Simulation summary

We ran r2SCAN+rVV10 on the reaction Ge-H* + Ge2H6 → Ge-GeH2(GeH3)* + H2 on H-capped germanium (100)-(2×1) surface, one H on each atom of the dimers (1.28 nm² supercell) and found that its length of the new Ge-Ge bond in the product is 2.43 Å.